Relaxed structures from a DFT study of In on Ag's site at the 1/2⟨110⟩ edge dislocation in Ag (Fm-3m)

They can include metastable forms and reference structures, such as a clean host or a free molecule. Learned potentials proposed many of the starting structures, and made any amorphous part.

The defect in the dipole's cell (Ag743In), relaxed in PBEsol with the first 502 atoms held:
744
Lattice="44.7243 0 0 0.0742 28.0606 2.4825 0 0 9.93" pbc="T T T"
Ag 17.828 1.309 0.727
Ag 14.84 1.382 0.706
Ag 21.371 8.113 0.733
Ag 26.768 0.944 0.816
Ag 29.738 0.881 0.825
Ag 32.713 0.858 0.827
Ag 35.686 0.871 0.828
Ag 38.652 0.923 0.821
Ag 41.619 1.02 0.801
Ag 23.794 1.052 0.793
Ag 20.813 1.187 0.76
Ag 2.205 8.219 0.763
Ag 18.615 8.267 0.823
Ag 4.942 8.344 0.886
Ag 15.89 8.344 0.969
Ag 7.666 8.354 1.034
Ag 10.408 8.318 1.119
Ag 13.159 8.323 1.093
Ag 7.291 3.689 1.427
Ag 10.323 3.689 1.405
Ag 13.361 3.683 1.412
Ag 16.388 3.652 1.448
Ag 22.384 3.413 1.539
Ag 1.283 3.509 1.516
Ag 19.396 3.549 1.497
Ag 4.277 3.631 1.471
Ag 28.517 10.221 1.529
Ag 31.339 10.193 1.513
Ag 34.165 10.188 1.512
Ag 36.99 10.206 1.524
Ag 39.812 10.262 1.542
Ag 28.304 3.215 1.581
Ag 31.247 3.175 1.585
Ag 34.188 3.17 1.587
Ag 37.128 3.201 1.586
Ag 25.353 3.294 1.567
Ag 40.073 3.27 1.574
Ag 43.03 3.377 1.551
Ag 25.702 10.288 1.553
Ag 22.903 10.407 1.585
Ag 42.62 10.367 1.566
Ag 20.121 10.562 1.635
Ag 39.712 17.345 1.584
Ag 25.831 17.373 1.585
Ag 17.342 10.686 1.708
Ag 23.053 17.515 1.652
Ag 20.268 17.665 1.696
Ag 17.464 17.769 1.726
Ag 14.562 10.723 1.789
Ag 8.808 5.973 2.09
Ag 11.844 5.965 2.076
Ag 14.892 5.957 2.115
Ag 32.773 19.72 2.148
Ag 17.975 5.896 2.209
Ag 5.738 5.956 2.161
Ag 30.025 19.703 2.204
Ag 35.52 19.691 2.205
Ag 41.464 5.625 2.344
Ag 23.972 5.651 2.331
Ag 44.409 5.737 2.311
Ag 21.005 5.773 2.288
Ag 2.676 5.865 2.253
Ag 32.761 12.556 2.338
Ag 27.299 19.698 2.344
Ag 38.246 19.675 2.345
Ag 29.819 5.511 2.363
Ag 32.726 5.492 2.366
Ag 35.631 5.503 2.367
Ag 38.542 5.545 2.361
Ag 26.904 5.562 2.354
Ag 27.154 12.611 2.386
Ag 29.958 12.569 2.353
Ag 35.565 12.558 2.35
Ag 38.371 12.588 2.378
Ag 24.356 12.707 2.422
Ag 41.173 12.672 2.41
Ag 21.567 12.853 2.458
Ag 18.78 12.996 2.5
Ag 24.57 19.807 2.48
Ag 40.269 26.726 2.541
Ag 25.29 26.754 2.535
Ag 22.306 26.885 2.501
Ag 19.326 27.015 2.471
Ag 16.354 27.112 2.452
Ag 15.985 13.076 2.55
Ag 21.801 19.961 2.551
Ag 18.983 20.08 2.573
Ag 31.277 26.631 2.572
Ag 34.289 26.625 2.573
Ag 37.287 26.649 2.564
Ag 28.276 26.666 2.561
Ag 19.32 1.252 3.226
Ag 13.339 1.399 3.183
Ag 16.335 1.353 3.197
Ag 31.307 7.837 3.17
Ag 34.17 7.833 3.171
Ag 25.595 7.933 3.179
Ag 28.447 7.867 3.174
Ag 37.033 7.854 3.174
Ag 39.893 7.911 3.177
Ag 22.768 8.042 3.195
Ag 42.737 8.008 3.181
Ag 0.821 8.142 3.21
Ag 28.582 14.949 3.192
Ag 31.373 14.935 3.154
Ag 34.161 14.929 3.153
Ag 36.953 14.933 3.188
Ag 25.787 15.014 3.243
Ag 39.749 14.986 3.238
Ag 28.253 0.907 3.305
Ag 31.225 0.865 3.309
Ag 34.2 0.86 3.31
Ag 37.169 0.891 3.308
Ag 25.282 0.993 3.289
Ag 40.134 0.966 3.295
Ag 22.304 1.118 3.26
Ag 43.105 1.082 3.269
Ag 19.987 8.192 3.252
Ag 3.578 8.291 3.299
Ag 22.998 15.146 3.287
Ag 20.211 15.298 3.324
Ag 17.251 8.322 3.375
Ag 6.304 8.363 3.445
Ag 17.415 15.407 3.36
Ag 20.63 22.358 3.43
Ag 17.692 22.455 3.404
Ag 14.527 8.338 3.522
Ag 23.609 22.231 3.481
Ag 9.034 8.334 3.572
Ag 11.785 8.315 3.603
Ag 26.657 22.117 3.568
Ag 38.895 22.092 3.571
Ag 29.737 22.073 3.653
Ag 32.779 22.068 3.678
Ag 35.819 22.06 3.653
Ag 5.781 3.67 3.93
Ag 8.806 3.692 3.894
Ag 11.843 3.686 3.887
Ag 14.876 3.675 3.91
Ag 32.771 17.316 3.92
Ag 35.542 17.3 3.949
Ag 23.871 3.349 4.037
Ag 41.549 3.32 4.047
Ag 44.516 3.442 4.017
Ag 20.892 3.481 4.002
Ag 2.778 3.575 3.977
Ag 17.894 3.609 3.955
Ag 27.108 10.249 4.022
Ag 29.928 10.204 4.002
Ag 32.752 10.188 3.993
Ag 35.578 10.193 3.999
Ag 38.402 10.228 4.015
Ag 24.3 10.341 4.05
Ag 41.218 10.309 4.035
Ag 27.222 17.332 4.026
Ag 30.001 17.311 3.951
Ag 38.321 17.31 4.025
Ag 26.83 3.249 4.058
Ag 29.776 3.19 4.066
Ag 32.718 3.168 4.068
Ag 35.658 3.181 4.069
Ag 38.599 3.23 4.064
Ag 44.016 10.436 4.065
Ag 21.511 10.482 4.09
Ag 24.442 17.438 4.104
Ag 18.733 10.634 4.151
Ag 15.952 10.715 4.233
Ag 21.663 17.594 4.159
Ag 18.868 17.723 4.195
Ag 22.225 24.591 4.223
Ag 19.252 24.716 4.192
Ag 13.175 10.72 4.3
Ag 31.262 24.349 4.346
Ag 34.299 24.343 4.347
Ag 28.23 24.369 4.316
Ag 37.328 24.352 4.319
Ag 25.218 24.456 4.268
Ag 16.433 5.937 4.64
Ag 7.278 5.972 4.6
Ag 10.327 5.968 4.559
Ag 13.363 5.963 4.571
Ag 31.397 19.716 4.645
Ag 34.149 19.71 4.645
Ag 19.499 5.839 4.736
Ag 4.199 5.92 4.693
Ag 28.363 5.532 4.842
Ag 31.273 5.498 4.847
Ag 34.178 5.494 4.849
Ag 37.086 5.52 4.848
Ag 25.441 5.602 4.827
Ag 40.001 5.581 4.837
Ag 22.495 5.708 4.795
Ag 42.932 5.678 4.812
Ag 1.173 5.801 4.769
Ag 31.359 12.56 4.825
Ag 34.163 12.555 4.823
Ag 36.968 12.568 4.845
Ag 28.661 19.69 4.751
Ag 36.885 19.673 4.752
Ag 28.556 12.584 4.85
Ag 39.773 12.623 4.877
Ag 25.754 12.651 4.886
Ag 22.96 12.776 4.922
Ag 25.937 19.738 4.901
Ag 17.839 27.069 4.942
Ag 20.174 12.93 4.96
Ag 17.383 13.045 5.007
Ag 23.192 19.886 5.006
Ag 20.397 20.026 5.048
Ag 26.782 26.703 5.033
Ag 38.779 26.68 5.037
Ag 23.798 26.817 5.001
Ag 20.815 26.952 4.968
Ag 29.774 26.643 5.051
Ag 32.783 26.625 5.056
Ag 35.791 26.632 5.053
Ag 32.767 14.932 5.63
Ag 35.556 14.927 5.65
Ag 20.813 1.187 5.725
Ag 17.828 1.309 5.692
Ag 14.84 1.382 5.671
Ag 29.877 7.848 5.654
Ag 32.739 7.832 5.652
Ag 35.602 7.84 5.655
Ag 27.019 7.895 5.659
Ag 38.464 7.878 5.658
Ag 24.177 7.982 5.667
Ag 41.318 7.954 5.66
Ag 21.371 8.113 5.698
Ag 44.147 8.07 5.673
Ag 2.206 8.219 5.728
Ag 29.979 14.938 5.652
Ag 38.352 14.95 5.695
Ag 27.184 14.973 5.7
Ag 24.391 15.073 5.749
Ag 26.768 0.944 5.781
Ag 29.738 0.881 5.79
Ag 32.713 0.858 5.792
Ag 35.686 0.87 5.793
Ag 38.651 0.923 5.786
Ag 41.619 1.02 5.766
Ag 23.794 1.052 5.758
Ag 18.615 8.267 5.788
Ag 21.605 15.224 5.789
Ag 18.814 15.36 5.824
Ag 4.942 8.344 5.851
Ag 15.89 8.344 5.934
Ag 22.113 22.297 5.934
Ag 19.157 22.411 5.897
Ag 7.666 8.354 5.999
Ag 25.123 22.168 6.002
Ag 10.408 8.318 6.084
Ag 13.159 8.323 6.058
Ag 28.201 22.086 6.099
Ag 37.353 22.067 6.1
Ag 31.261 22.07 6.155
Ag 34.295 22.064 6.155
Ag 4.277 3.631 6.436
Ag 7.291 3.689 6.392
Ag 10.324 3.689 6.37
Ag 13.361 3.683 6.378
Ag 16.388 3.652 6.413
Ag 31.386 17.315 6.411
Ag 34.156 17.31 6.41
Ag 28.304 3.215 6.546
Ag 25.353 3.294 6.532
Ag 40.073 3.27 6.54
Ag 22.384 3.413 6.504
Ag 43.03 3.377 6.516
Ag 1.283 3.509 6.481
Ag 19.396 3.549 6.462
Ag 28.517 10.221 6.494
Ag 31.34 10.193 6.478
Ag 34.165 10.188 6.477
Ag 36.99 10.206 6.489
Ag 25.702 10.289 6.518
Ag 39.812 10.262 6.507
Ag 42.62 10.367 6.531
Ag 28.612 17.314 6.467
Ag 36.931 17.296 6.466
Ag 39.712 17.345 6.549
Ag 25.831 17.373 6.55
Ag 31.247 3.175 6.55
Ag 34.188 3.17 6.552
Ag 37.128 3.201 6.55
Ag 22.903 10.407 6.55
Ag 20.121 10.562 6.6
Ag 23.053 17.515 6.617
Ag 17.343 10.687 6.673
Ag 20.268 17.665 6.661
Ag 17.464 17.769 6.691
Ag 23.719 24.522 6.727
Ag 20.736 24.657 6.689
Ag 17.773 24.765 6.664
Ag 14.563 10.723 6.754
Ag 32.781 24.347 6.833
Ag 35.816 24.342 6.819
Ag 26.722 24.403 6.775
Ag 29.744 24.354 6.817
Ag 38.835 24.379 6.779
Ag 11.843 5.965 7.041
Ag 5.738 5.956 7.126
Ag 8.807 5.973 7.055
Ag 14.893 5.957 7.08
Ag 32.773 19.72 7.113
Ag 2.676 5.865 7.218
Ag 17.974 5.896 7.174
Ag 30.026 19.703 7.169
Ag 35.52 19.691 7.17
Ag 29.819 5.511 7.328
Ag 32.726 5.492 7.331
Ag 35.631 5.503 7.332
Ag 38.542 5.546 7.326
Ag 26.904 5.562 7.319
Ag 41.464 5.625 7.309
Ag 23.972 5.651 7.296
Ag 44.409 5.737 7.276
Ag 21.005 5.773 7.252
Ag 29.958 12.569 7.318
Ag 32.761 12.556 7.303
Ag 35.565 12.558 7.314
Ag 38.371 12.589 7.343
Ag 27.299 19.698 7.309
Ag 38.246 19.675 7.31
Ag 27.154 12.611 7.351
Ag 24.356 12.707 7.386
Ag 41.173 12.673 7.375
Ag 21.567 12.853 7.423
Ag 24.57 19.807 7.445
Ag 19.326 27.015 7.436
Ag 16.354 27.112 7.416
Ag 18.78 12.996 7.465
Ag 15.985 13.076 7.515
Ag 21.801 19.961 7.516
Ag 18.983 20.08 7.538
Ag 31.277 26.631 7.537
Ag 34.289 26.625 7.538
Ag 37.287 26.649 7.529
Ag 28.276 26.666 7.526
Ag 40.269 26.726 7.506
Ag 25.29 26.754 7.5
Ag 22.306 26.885 7.466
Ag 13.339 1.398 8.148
Ag 31.307 7.837 8.135
Ag 34.17 7.833 8.136
Ag 25.595 7.933 8.144
Ag 28.447 7.867 8.139
Ag 37.033 7.854 8.139
Ag 39.893 7.911 8.141
Ag 42.737 8.008 8.146
Ag 31.374 14.934 8.119
Ag 34.161 14.929 8.118
Ag 22.304 1.118 8.225
Ag 43.105 1.082 8.234
Ag 19.32 1.252 8.191
Ag 16.335 1.353 8.162
Ag 22.768 8.043 8.16
Ag 0.821 8.142 8.175
Ag 19.987 8.192 8.217
Ag 28.582 14.949 8.157
Ag 36.954 14.932 8.153
Ag 25.787 15.014 8.208
Ag 39.749 14.986 8.203
Ag 28.253 0.907 8.27
Ag 31.225 0.865 8.274
Ag 34.2 0.86 8.275
Ag 37.169 0.891 8.273
Ag 25.282 0.993 8.254
Ag 40.134 0.966 8.26
Ag 3.578 8.291 8.264
Ag 17.251 8.322 8.34
Ag 22.998 15.146 8.252
Ag 20.211 15.298 8.289
Ag 17.414 15.407 8.325
Ag 6.304 8.363 8.41
Ag 23.609 22.231 8.445
Ag 20.63 22.358 8.395
Ag 17.692 22.455 8.369
Ag 9.034 8.333 8.537
Ag 14.527 8.338 8.487
Ag 26.657 22.117 8.533
Ag 38.895 22.092 8.536
Ag 11.785 8.315 8.568
Ag 29.736 22.073 8.618
Ag 32.778 22.068 8.644
Ag 35.819 22.06 8.618
Ag 2.778 3.575 8.942
Ag 17.894 3.609 8.92
Ag 5.782 3.67 8.895
Ag 8.805 3.692 8.86
Ag 11.843 3.686 8.852
Ag 14.877 3.675 8.874
Ag 30 17.311 8.915
Ag 32.771 17.316 8.884
Ag 35.542 17.3 8.913
Ag 26.83 3.249 9.023
Ag 29.776 3.19 9.031
Ag 32.718 3.168 9.033
Ag 35.658 3.181 9.034
Ag 38.599 3.23 9.029
Ag 23.871 3.349 9.002
Ag 41.55 3.319 9.012
Ag 44.516 3.442 8.982
Ag 20.893 3.481 8.967
Ag 27.108 10.249 8.987
Ag 29.928 10.204 8.967
Ag 32.752 10.188 8.958
Ag 35.578 10.193 8.964
Ag 38.402 10.228 8.98
Ag 24.3 10.341 9.015
Ag 41.218 10.309 9
Ag 44.016 10.436 9.03
Ag 27.222 17.332 8.99
Ag 38.321 17.309 8.989
Ag 21.51 10.483 9.055
Ag 18.732 10.634 9.116
Ag 24.442 17.438 9.068
Ag 21.663 17.594 9.123
Ag 15.952 10.715 9.198
Ag 18.868 17.723 9.159
Ag 25.218 24.456 9.233
Ag 22.225 24.591 9.188
Ag 19.252 24.716 9.157
Ag 13.175 10.721 9.265
Ag 31.262 24.349 9.311
Ag 34.3 24.343 9.312
Ag 28.231 24.369 9.281
Ag 37.328 24.352 9.284
Ag 10.328 5.968 9.524
Ag 13.363 5.963 9.535
Ag 16.434 5.937 9.606
Ag 7.278 5.973 9.566
Ag 31.397 19.716 9.609
Ag 34.149 19.71 9.609
Ag 1.173 5.801 9.734
Ag 19.5 5.839 9.701
Ag 4.199 5.92 9.658
Ag 28.661 19.69 9.715
Ag 36.885 19.673 9.716
Ag 28.363 5.532 9.807
Ag 31.273 5.498 9.812
Ag 34.178 5.494 9.814
Ag 37.086 5.52 9.813
Ag 25.441 5.602 9.792
Ag 40.001 5.581 9.802
Ag 22.495 5.708 9.76
Ag 42.932 5.678 9.777
Ag 28.556 12.584 9.816
Ag 31.36 12.56 9.79
Ag 34.163 12.555 9.788
Ag 36.968 12.568 9.81
Ag 39.773 12.623 9.842
Ag 25.754 12.651 9.851
Ag 22.961 12.776 9.887
Ag 20.174 12.93 9.925
Ag 25.937 19.739 9.865
Ag 20.815 26.952 9.932
Ag 17.839 27.069 9.906
Ag 17.383 13.045 9.972
Ag 23.192 19.886 9.97
Ag 20.397 20.026 10.012
Ag 29.774 26.643 10.015
Ag 32.783 26.625 10.02
Ag 35.791 26.632 10.017
Ag 26.782 26.703 9.997
Ag 38.779 26.68 10.001
Ag 23.798 26.817 9.965
Ag 29.877 7.848 10.619
Ag 32.739 7.832 10.617
Ag 35.602 7.84 10.62
Ag 27.019 7.895 10.624
Ag 38.464 7.878 10.623
Ag 24.177 7.982 10.632
Ag 41.318 7.954 10.625
Ag 44.147 8.07 10.638
Ag 29.979 14.938 10.616
Ag 32.767 14.932 10.595
Ag 35.557 14.928 10.613
Ag 38.352 14.95 10.66
Ag 27.184 14.973 10.664
Ag 24.391 15.073 10.713
Ag 21.605 15.224 10.753
Ag 18.814 15.36 10.788
Ag 22.113 22.297 10.898
Ag 19.158 22.411 10.861
Ag 25.123 22.168 10.966
Ag 28.2 22.085 11.064
Ag 31.261 22.07 11.119
Ag 34.295 22.064 11.119
Ag 37.354 22.067 11.065
Ag 28.612 17.314 11.432
Ag 31.387 17.315 11.375
Ag 34.156 17.31 11.374
Ag 36.93 17.296 11.43
Ag 17.773 24.765 11.628
Ag 26.722 24.403 11.739
Ag 38.835 24.379 11.743
Ag 23.719 24.522 11.691
Ag 20.736 24.657 11.653
Ag 32.781 24.346 11.797
Ag 35.816 24.342 11.783
Ag 29.744 24.354 11.781
Ag 2.85 1.279 0.739
Ag 5.831 1.373 0.711
Ag 8.824 1.408 0.699
Ag 11.835 1.409 0.698
Ag 44.594 1.15 0.772
Ag 0.684 10.513 1.605
Ag 3.462 10.657 1.669
Ag 42.488 17.479 1.651
Ag 0.547 17.631 1.696
Ag 3.347 17.742 1.729
Ag 14.648 17.823 1.747
Ag 6.243 10.729 1.752
Ag 9.02 10.727 1.819
Ag 11.79 10.718 1.833
Ag 6.173 17.794 1.762
Ag 9.003 17.838 1.765
Ag 11.826 17.844 1.76
Ag 43.965 12.809 2.443
Ag 7.437 27.158 2.44
Ag 10.411 27.179 2.444
Ag 13.385 27.164 2.446
Ag 2.027 12.959 2.483
Ag 4.818 13.062 2.532
Ag 40.974 19.775 2.482
Ag 43.248 26.85 2.509
Ag 1.5 26.984 2.478
Ag 4.471 27.093 2.451
Ag 7.614 13.1 2.581
Ag 10.404 13.103 2.607
Ag 13.192 13.098 2.594
Ag 43.74 19.926 2.556
Ag 1.829 20.054 2.577
Ag 4.674 20.139 2.598
Ag 7.564 20.188 2.6
Ag 10.424 20.204 2.586
Ag 13.281 20.193 2.584
Ag 16.137 20.155 2.579
Ag 1.361 1.215 3.237
Ag 4.341 1.331 3.205
Ag 7.324 1.395 3.185
Ag 10.327 1.41 3.18
Ag 42.539 15.106 3.28
Ag 0.601 15.26 3.317
Ag 3.396 15.383 3.355
Ag 6.198 15.448 3.394
Ag 9.003 15.475 3.414
Ag 11.808 15.476 3.414
Ag 14.612 15.458 3.393
Ag 0.187 22.327 3.436
Ag 3.124 22.434 3.404
Ag 6.052 22.508 3.386
Ag 8.971 22.541 3.386
Ag 11.875 22.542 3.391
Ag 14.778 22.515 3.394
Ag 41.938 22.198 3.486
Ag 2.073 10.59 4.116
Ag 41.1 17.404 4.103
Ag 4.852 10.707 4.191
Ag 43.878 17.557 4.158
Ag 1.946 17.695 4.195
Ag 4.759 17.785 4.227
Ag 7.586 17.831 4.244
Ag 10.414 17.845 4.246
Ag 13.238 17.836 4.236
Ag 16.058 17.8 4.219
Ag 43.324 24.557 4.232
Ag 1.572 24.686 4.196
Ag 4.528 24.786 4.167
Ag 7.475 24.846 4.159
Ag 16.3 24.805 4.175
Ag 10.416 24.868 4.168
Ag 13.357 24.855 4.171
Ag 7.633 10.736 4.273
Ag 10.405 10.721 4.316
Ag 40.336 24.427 4.273
Ag 42.57 12.735 4.908
Ag 0.633 12.885 4.944
Ag 39.607 19.71 4.902
Ag 2.989 27.041 4.945
Ag 5.954 27.129 4.924
Ag 14.871 27.143 4.93
Ag 8.921 27.171 4.923
Ag 11.897 27.175 4.928
Ag 3.421 13.02 4.989
Ag 6.216 13.09 5.041
Ag 42.35 19.851 5.01
Ag 41.758 26.785 5.008
Ag 44.738 26.917 4.976
Ag 9.01 13.104 5.081
Ag 11.799 13.1 5.087
Ag 14.589 13.091 5.057
Ag 0.418 19.993 5.052
Ag 3.251 20.101 5.061
Ag 17.563 20.122 5.059
Ag 6.118 20.168 5.062
Ag 8.991 20.198 5.066
Ag 11.852 20.2 5.067
Ag 14.71 20.177 5.064
Ag 44.595 1.148 5.736
Ag 2.851 1.279 5.703
Ag 5.831 1.373 5.675
Ag 8.823 1.409 5.663
Ag 11.834 1.407 5.663
Ag 41.145 15.038 5.742
Ag 43.93 15.181 5.781
Ag 1.995 15.327 5.817
Ag 4.795 15.424 5.856
Ag 16.015 15.438 5.859
Ag 7.603 15.467 5.888
Ag 10.408 15.476 5.898
Ag 13.212 15.468 5.888
Ag 43.434 22.263 5.941
Ag 1.663 22.382 5.898
Ag 4.593 22.473 5.867
Ag 7.511 22.525 5.859
Ag 10.419 22.542 5.869
Ag 13.324 22.531 5.875
Ag 16.233 22.489 5.879
Ag 40.426 22.137 6.006
Ag 0.684 10.511 6.57
Ag 3.462 10.658 6.633
Ag 42.487 17.478 6.615
Ag 6.002 24.824 6.641
Ag 8.942 24.861 6.644
Ag 6.243 10.73 6.716
Ag 0.544 17.628 6.66
Ag 3.346 17.743 6.69
Ag 6.172 17.808 6.713
Ag 9.003 17.838 6.725
Ag 11.829 17.841 6.724
Ag 14.649 17.821 6.711
Ag 41.833 24.489 6.733
Ag 0.091 24.622 6.695
Ag 3.055 24.74 6.662
Ag 14.826 24.834 6.655
Ag 11.884 24.864 6.652
Ag 9.02 10.727 6.783
Ag 11.791 10.716 6.797
Ag 43.964 12.808 7.408
Ag 2.025 12.957 7.447
Ag 40.974 19.774 7.447
Ag 1.504 26.981 7.441
Ag 4.472 27.092 7.416
Ag 7.437 27.157 7.405
Ag 10.407 27.176 7.407
Ag 13.384 27.163 7.411
Ag 4.818 13.061 7.496
Ag 7.614 13.099 7.546
Ag 43.74 19.925 7.519
Ag 1.83 20.05 7.539
Ag 4.676 20.139 7.525
Ag 7.564 20.186 7.527
Ag 10.423 20.199 7.548
Ag 13.281 20.191 7.548
Ag 16.137 20.154 7.544
Ag 43.249 26.849 7.474
Ag 10.406 13.1 7.571
Ag 13.193 13.097 7.559
Ag 10.328 1.411 8.145
Ag 1.36 1.217 8.203
Ag 4.339 1.334 8.171
Ag 7.325 1.398 8.151
Ag 42.538 15.106 8.245
Ag 0.598 15.258 8.282
Ag 3.391 15.377 8.318
Ag 6.052 22.523 8.334
Ag 8.969 22.541 8.345
Ag 6.199 15.443 8.354
Ag 9.008 15.468 8.377
Ag 11.811 15.474 8.379
Ag 14.613 15.458 8.358
Ag 0.192 22.324 8.399
Ag 3.126 22.435 8.363
Ag 11.871 22.539 8.354
Ag 14.777 22.514 8.358
Ag 41.938 22.197 8.45
Ag 2.073 10.589 9.081
Ag 41.1 17.404 9.067
Ag 43.876 17.556 9.123
Ag 4.528 24.792 9.135
Ag 16.299 24.805 9.14
Ag 7.474 24.853 9.127
Ag 10.414 24.868 9.131
Ag 13.354 24.853 9.135
Ag 4.852 10.704 9.156
Ag 7.633 10.733 9.237
Ag 1.941 17.691 9.158
Ag 4.75 17.764 9.18
Ag 7.596 17.81 9.199
Ag 10.417 17.842 9.208
Ag 13.239 17.835 9.202
Ag 16.058 17.8 9.184
Ag 40.337 24.427 9.238
Ag 43.327 24.555 9.195
Ag 1.574 24.686 9.16
Ag 10.405 10.719 9.28
Ag 42.57 12.736 9.874
Ag 0.633 12.886 9.909
Ag 39.607 19.71 9.867
Ag 44.738 26.917 9.94
Ag 2.988 27.044 9.91
Ag 5.954 27.136 9.89
Ag 14.87 27.142 9.894
Ag 8.922 27.175 9.888
Ag 11.896 27.174 9.892
Ag 3.421 13.017 9.954
Ag 6.216 13.083 10.005
Ag 9.01 13.101 10.046
Ag 14.588 13.092 10.022
Ag 42.349 19.851 9.975
Ag 0.414 19.993 10.017
Ag 3.235 20.1 10.026
Ag 17.563 20.122 10.024
In 6.119 20.171 10.028
Ag 9.009 20.198 10.03
Ag 11.856 20.2 10.032
Ag 14.711 20.177 10.029
Ag 41.759 26.784 9.972
Ag 11.798 13.1 10.053
Ag 41.146 15.038 10.708
Ag 43.932 15.183 10.747
Ag 1.996 15.327 10.783
Ag 4.796 15.417 10.82
Ag 16.014 15.439 10.825
Ag 4.576 22.492 10.846
Ag 7.523 22.545 10.836
Ag 10.424 22.546 10.836
Ag 13.325 22.532 10.838
Ag 16.234 22.489 10.845
Ag 7.602 15.46 10.851
Ag 10.406 15.476 10.864
Ag 13.21 15.47 10.854
Ag 43.433 22.263 10.904
Ag 1.658 22.384 10.866
Ag 40.427 22.137 10.971
Ag 3.047 24.747 11.63
Ag 6.002 24.829 11.61
Ag 14.827 24.835 11.619
Ag 8.949 24.868 11.612
Ag 11.887 24.866 11.617
Ag 41.833 24.489 11.698
Ag 0.088 24.624 11.66
